DFT results

Within GFN1-xTB (tight binding), 3C-SiC (space group F-43m) is found to have a relative energy E_rel (reference: R3m structure) of -587.6 meV/atom.